First-principles data

When an O atom (bonded to 2 In and 1 Ga at 1.80 to 2.14 Å) in amorphous InGaZnO4 quenched at 270 K/ps (quenched, defect-free, sample ID 4) is calculated with LAK on r²SCAN geometries (remark: such values missed their lab check; a learned potential made the glass), the ¹⁷O quadrupole coupling constant (C_Q) is 5.15 MHz. We ran LAK on r²SCAN geometries on an O atom (bonded to 2 Ga and 1 Zn; 2.43 Å from the defect) at an O vacancy holding one H (charge -1; as H on metal; the missing O was bonded to 2 In, 1 Ga and 1 Zn; nearest metals In at 2.0 Å, In at 2.2 Å, Ga at 2.2 Å, Zn at 2.3 Å and Ga at 3.5 Å) in amorphous multicomponent oxide with In, Ga and Zn cations in a mole ratio of 1:3:2 (remark: such values missed their lab check; a learned potential made the glass; metals trap two of the electrons, and in HSE06 such forms are almost never as stable as charge +1) and found that its ¹⁷O quadrupole coupling constant (C_Q) is 4.74 MHz. When an O atom (bonded to 3 In and 1 Zn; 3.24 Å from the defect) at an O vacancy holding one H (charge +1; as H on metal; the missing O was bonded to 3 In and 1 Zn; nearest metals Zn at 1.8 Å, In at 2.2 Å, In at 2.3 Å, In at 2.5 Å and In at 3.6 Å) in amorphous In-Ga-Zn oxide (In:Ga:Zn = 5:1:3) is calculated with r²SCAN (remark: such values missed their lab check; a learned potential made the glass), the ¹⁷O quadrupole coupling constant (C_Q) is -2.56 MHz and the asymmetry parameter η of the electric field gradient tensor is 0.57. We ran LAK on r²SCAN geometries on an O atom (bonded to 3 In and 1 Zn; 3.24 Å from the defect) at an O vacancy holding one H (charge +1; as H on metal; the missing O was bonded to 1 In and 3 Zn; nearest metals Zn at 2.0 Å, Zn at 2.1 Å, Zn at 2.4 Å, In at 2.5 Å and In at 3.0 Å) in amorphous multicomponent oxide with In, Ga and Zn cations in a mole ratio of 3:1:1 (remark: such values missed their lab check; a learned potential made the glass) and found that its ¹⁷O quadrupole coupling constant (C_Q) is -1.95 MHz. When an O atom (bonded to 4 Zn; 2.92 Å from the defect) at interstitial H (charge +1; as a hydroxyl; nearest metals Zn at 2.5 Å, Zn at 2.6 Å, In at 2.8 Å, Zn at 2.8 Å and Zn at 2.9 Å) in amorphous multicomponent oxide with In, Ga and Zn cations in a mole ratio of 1:1:2 is calculated with HSE06 on r²SCAN geometries (remark: such values missed their lab check; a learned potential made the glass), the ¹⁷O quadrupole coupling constant (C_Q) is -0.93 MHz. We ran r²SCAN on an O atom (bonded to 1 Ga and 2 Zn; to 1 In, 1 Ga and 1 Zn without the defect; 3.59 Å from the defect) at interstitial H (charge -1; as a hydroxyl; nearest metals In at 2.6 Å, Zn at 2.6 Å, In at 2.7 Å, Zn at 2.7 Å and In at 2.8 Å) in amorphous multicomponent oxide with In, Ga and Zn cations in a mole ratio of 5:1:6 (remark: such values missed their lab check; a learned potential made the glass; the structure isn't a minimum in HSE06; it may ionize in a larger cell; metals trap two of the electrons, and in HSE06 such forms are almost never as stable as charge +1) and found that its ¹⁷O quadrupole coupling constant (C_Q) is 3.90 MHz and its asymmetry parameter η of the electric field gradient tensor is 0.66. We ran r²SCAN on an O atom (bonded to 3 In and 1 Zn at 1.99 to 2.27 Å) in non-crystalline In-Zn oxide of metal composition In:Zn = 1:1 (quenched, defect-free, sample ID 2) (remark: such values missed their lab check; a learned potential made the glass) and found that its ¹⁷O quadrupole coupling constant (C_Q) is -0.99 MHz and its asymmetry parameter η of the electric field gradient tensor is 0.69. We ran r²SCAN on an O atom (bonded to 2 In and 2 Zn; 3.84 Å from the defect) at an O vacancy holding one H (charge -1; as H on metal; the missing O was bonded to 2 In and 1 Zn; nearest metals In at 1.7 Å, In at 2.1 Å, Zn at 2.1 Å, In at 3.4 Å and In at 3.5 Å) in amorphous In-Ga-Zn oxide (In:Ga:Zn = 4:2:3) (remark: such values missed their lab check; a learned potential made the glass; metals trap two of the electrons, and in HSE06 such forms are almost never as stable as charge +1) and found that its ¹⁷O quadrupole coupling constant (C_Q) is 1.82 MHz and its asymmetry parameter η of the electric field gradient tensor is 0.47. We ran LAK on r²SCAN geometries on an O atom (bonded to 2 Ga and 2 Zn; 2.74 Å from the defect) at interstitial H (charge -1; as a hydroxyl; nearest metals Ga at 2.4 Å, Ga at 2.5 Å, Zn at 2.5 Å, Ga at 2.7 Å and Ga at 2.9 Å) in non-crystalline Ga-Zn oxide of metal composition Ga:Zn = 1:1 (remark: such values missed their lab check; a learned potential made the glass; metals trap two of the electrons, and in HSE06 such forms are almost never as stable as charge +1; includes a lasting rearrangement of the glass) and found that its ¹⁷O quadrupole coupling constant (C_Q) is -2.72 MHz. We ran LAK on r²SCAN geometries on an O atom (bonded to 1 In and 2 Zn; 3.24 Å from the defect) at an O vacancy (charge +2; the missing O was bonded to 1 In, 1 Ga and 1 Zn; nearest metals In at 2.2 Å, Zn at 2.3 Å, Ga at 2.8 Å, Zn at 3.1 Å and Zn at 3.4 Å) in amorphous multicomponent oxide with In, Ga and Zn cations in a mole ratio of 1:1:4 (remark: such values missed their lab check; a learned potential made the glass) and found that its ¹⁷O quadrupole coupling constant (C_Q) is 3.98 MHz. When an O atom (bonded to 3 In; 3.64 Å from the defect) at an O vacancy (charge 0; the missing O was bonded to 4 In; nearest metals In at 2.0 Å, In at 2.0 Å, In at 2.5 Å, In at 3.0 Å and Zn at 3.4 Å) in amorphous multicomponent oxide with In, Ga and Zn cations in a mole ratio of 10:1:1 is calculated with LAK on r²SCAN geometries (remark: such values missed their lab check; a learned potential made the glass; it may ionize in a larger cell), the ¹⁷O quadrupole coupling constant (C_Q) is 4.35 MHz. When an O atom (of a hydroxyl; neighbours Ga at 1.97 Å (which has 5 O), Ga at 1.99 Å (6 O); H at 0.970 Å; 0.97 Å from the defect) at interstitial H (charge +1; as a hydroxyl; nearest metals Ga at 2.5 Å, Ga at 2.5 Å, Ga at 2.7 Å, Ga at 3.3 Å and Ga at 3.5 Å) in non-crystalline In-Ga oxide of metal composition In:Ga = 1:2 is calculated with LAK on r²SCAN geometries (remark: such values missed their lab check; a learned potential made the glass), the ¹⁷O quadrupole coupling constant (C_Q) is -6.47 MHz and the asymmetry parameter η of the electric field gradient tensor is 0.37. We ran LAK on r²SCAN geometries on an O atom (bonded to 4 Ga; 3.18 Å from the defect) at interstitial H (charge +1; as a hydroxyl; nearest metals Ga at 2.4 Å, Ga at 2.5 Å, Ga at 2.6 Å, Ga at 2.6 Å and Ga at 2.7 Å) in Ga2O3 in the amorphous phase (remark: such values missed their lab check; a learned potential made the glass) and found that its ¹⁷O quadrupole coupling constant (C_Q) is 4.20 MHz. When an O atom (bonded to 3 In and 1 Zn; 3.42 Å from the defect) at interstitial H (charge +1; as a hydroxyl; nearest metals In at 2.6 Å, In at 2.6 Å, Zn at 2.7 Å, Zn at 2.8 Å and Zn at 3.0 Å) in non-crystalline In-Zn oxide of metal composition In:Zn = 2:1 is calculated with LAK on r²SCAN geometries (remark: such values missed their lab check; a learned potential made the glass; includes a lasting rearrangement of the glass), the ¹⁷O quadrupole coupling constant (C_Q) is -0.96 MHz. We ran LAK on r²SCAN geometries on an O atom (bonded to 1 In, 1 Ga and 1 Zn at 1.87 to 2.10 Å) in amorphous In-Ga-Zn oxide (In:Ga:Zn = 2:1:1) (defect-free, quenched sample 4) (remark: such values missed their lab check; a learned potential made the glass) and found that its ¹⁷O quadrupole coupling constant (C_Q) is 3.37 MHz. When an O atom (bonded to 2 Ga and 1 Zn; 3.60 Å from the defect) at an O vacancy holding one H (charge -1; as H on metal; the missing O was bonded to 2 Ga and 1 Zn; nearest metals Ga at 1.4 Å, Zn at 1.5 Å, Ga at 2.1 Å, Zn at 3.1 Å and Ga at 3.3 Å) in non-crystalline Ga-Zn oxide of metal composition Ga:Zn = 2:1 is calculated with HSE06 on r²SCAN geometries (remark: such values missed their lab check; a learned potential made the glass; metals trap two of the electrons, and in HSE06 such forms are almost never as stable as charge +1; the sign means little, as η is near 1), the ¹⁷O quadrupole coupling constant (C_Q) is -5.57 MHz.